DFT results

tetragonal SrCaGaSbO6 (space group I-4); PBEsol (remark: doubtful); hole effective mass (harmonic mean over directions): 1.470 m₀